formula  space group  system  functional  result
GaScYN3  P3m1, #156  (0001) in-plane biaxial strain of -2.4%  PBEsol  lowest optical phonon at the zone centre (negative if imaginary) 102.5 cm⁻¹; mean electronic relative permittivity 10.01; long-wavelength refractive index (mean over directions) 3.164
K5AuCS  R3m  -  SevenNet-0 (machine-learned potential)  lowest optical phonon at the zone centre (negative if imaginary) 34.33 cm⁻¹
Al3NP2  P3m1, #156  (0001) in-plane biaxial strain of -3%  SevenNet-l3i5+D3(BJ) (machine-learned potential)  lowest optical phonon at the zone centre (negative if imaginary) 60.39 cm⁻¹
Zn2Ge2N3Cl3  R3, #146  -  PET-OMAD-S (machine-learned potential)  lowest optical phonon at the zone centre (negative if imaginary) 71.12 cm⁻¹
SnPbCTe  R3m, #160  -  rVV10  lowest optical phonon at the zone centre (negative if imaginary) 34.88 cm⁻¹
Al2Sc2YN5  Cm, #8  -  PET-OMAD-S+D3(BJ) (machine-learned potential)  lowest optical phonon at the zone centre (negative if imaginary) 73.27 cm⁻¹
TiZrRuN3  P3m1, #156  -  SevenNet-0 (machine-learned potential)  lowest optical phonon at the zone centre (negative if imaginary) 18.99 cm⁻¹
Ge3Si  P-4m2, #115  [100]–[001] shear strain: +1.5%  PET-OMat-S (machine-learned potential)  lowest optical phonon at the zone centre (negative if imaginary) 87.81 cm⁻¹
alpha-trimagnesium dibismuthide  P-3m1, #164  -  r2SCAN  lowest optical phonon at the zone centre (negative if imaginary) 57.02 cm⁻¹
Ni3Fe5  C2, #5  -  PET-OMat-S (machine-learned potential)  lowest optical phonon at the zone centre (negative if imaginary) 81.76 cm⁻¹
ScYLa2O6  Amm2, #38  -  MACE-MPA-0 (machine-learned potential)  lowest optical phonon at the zone centre (negative if imaginary) 81.43 cm⁻¹
CoC2N2S2  -  isolated sheet, uniaxial ΔL/L0 = +1.5% along the in-plane direction orthogonal to a shortest lattice vector  MACE-MPA-0 (machine-learned potential)  lowest optical phonon at the zone centre (negative if imaginary) 154.7 cm⁻¹